{"compound": "tetragonal BaZnSbF", "space_group": "P4/nmm", "method": "r²SCAN+rVV10", "shear modulus [GPa]": 21, "Young's modulus [GPa]": 55}
{"compound": "AgCdAlTe3", "space_group": "C2221", "method": "r²SCAN+rVV10", "shear modulus [GPa]": 16, "Young's modulus [GPa]": 42}